{"formula": "LaPt5As", "sg": "P4/mmm, no. 123", "xc": "PBE", "calculated band gap [eV]": 0.00}